Calculated properties

Task: estimate the hybrid DFT (HSE06) result for InAl2Ga2Sb5 (Cm) (Cm order).
Answer: computed VBM–CBM gap 1.2 eV

Task: estimate the PBE0 result for BaSr3O3 (Imm2) (+0.5% biaxial strain in the (001) plane).
Answer: computed VBM–CBM gap 1.2 eV

Q: What does DD-r2SCANH give for RbCl3 (R-3m) (on the lattice of KCl3)?
A: The computed VBM–CBM gap is 6.0 eV.

Q: What does rVV10 give for C2H4N2S2 (P21/c)?
A: The computed VBM–CBM gap is 2.0 eV.

Task: estimate the DSH result for C10H16N4O4 (P21/c) (at 3 GPa).
Answer: computed VBM–CBM gap 6.8 eV

Task: estimate the hybrid DFT (HSE06) result for ordered Mg0.5Hg0.5Se (C2/c).
Answer: computed VBM–CBM gap 2.1 eV

Q: What does DFT (r2SCAN) give for Ca4Sb2S (I-42d) (+1% biaxial strain in the (001) plane, other dimensions held)?
A: The computed VBM–CBM gap is 1.5 eV.

Task: estimate the GW (G0W0@r2SCAN) result for ordered GeSe0.25Te0.75 (Pmc21) (+3% biaxial strain in the (001) plane).
Answer: computed VBM–CBM gap 0.8 eV

Q: What does DFT-PBEsol give for ordered Si2.5Ge1.5C (R3m) (+6.75% shear strain between [11-20] and [1-100])?
A: The computed VBM–CBM gap is 0.0 eV.

Task: estimate the rMS-RPBEl result for Rh2Pt3Cu2 (R3m) (at 4 GPa).
Answer: computed VBM–CBM gap 0.0 eV

Task: estimate the hybrid DFT (HSE06) result for Ni3Sn2Sb (P4/mmm).
Answer: computed VBM–CBM gap 0.0 eV

Task: estimate the DD-PBE0 result for C7H3ClN2O2 (P-1) (at 4.5 GPa).
Answer: computed VBM–CBM gap 4.4 eV

Q: What does hybrid DFT (HSE06) give for Ba3As2N (P-62m)?
A: The computed VBM–CBM gap is 0.9 eV.

Task: estimate the hybrid DFT (HSE06) result for Ge2Te3 (P-31m) (+1.5% uniaxial strain along [0001]).
Answer: computed VBM–CBM gap 0.0 eV

Q: What does DFT (r2SCAN) give for SnGe2SiO8 (Cmmm)?
A: The computed VBM–CBM gap is 2.6 eV.

Q: What does DFT (LDA) give for PbGe2SSe2 (Imm2)?
A: The computed VBM–CBM gap is 0.0 eV.